Formula, Case, Method, Remark, Mean Al-Cl bond length between added atoms and substrate [Å]
P-3m1 Pt2Al3(01-12) with one adsorbed Cl atom per cell, 151 Å² surface cell, r²SCAN, -, 2.32
atomic chlorine on the aluminum-terminated (001) facet of the CuAl2 θ phase (one adatom per cell), surface unit cell of area 144 Å², r²SCAN, -, 2.35
single chlorine atom per cell adsorbed on the (110) face of fluorite-phase AuAl2, surface unit cell of area 153 Å², r²SCAN, the bare face reconstructs in this cell, 2.34